Computed values

Q: What does optB88-vdW//rev-vdW-DF2 give for the reaction Ru(Me-amd)2(CO)2* → Ru(CH3NC(CH3)NCH2)(Me-amd)(CO)2* + H* on Ru(0001) precovered with 4.4 C2H5 per nm² (1.59 nm² cell, Me-amd: N,N'-dimethylacetamidinate) (remark: the same calculation in rev-vdW-DF2 missed its lab check on clean surfaces' barriers; the layer rearranges into a higher form than its reference, and a lower one may exist; the search may have missed a lower arrangement of the layer; it binds differently on the clean surface)?
A: The ΔΔE_TS (covered − clean, each vs. gas phase) is 2.54 eV.